{"formula": "MoWTe4", "sg": "C2/m", "case": "+1.2% uniaxial strain along [010]", "xc": "rev-vdW-DF2", "energy relative to the unstrained cell [meV/atom]": 1.276, "uniaxial stress, positive in tension [GPa]": 1.376}
{"formula": "HfMoO₅", "sg": "Pmn2₁", "case": "uniaxial strain ε = +2.4% along [010]", "xc": "SevenNet-l3i5+D3(BJ) (machine-learned potential)", "energy relative to the unstrained cell [meV/atom]": 5.966, "uniaxial stress, positive in tension [GPa]": 5.364}